Calculated properties

Formula; Symmetry; Functional; Work function [eV]; measured
Zr5Al3(101) slab; #140; r2SCAN meta-GGA; 3.73; Zr5Al3 (phase not stated): work function = 3 eV (1550 K, approximate)